Tm2MoO6 (space group C2/c); HSE (remark: 4f levels left out); computed band gap: 3.3 eV
Cs2TiTe2Se (space group P-1, No. 2); HSE; computed band gap: 1.7 eV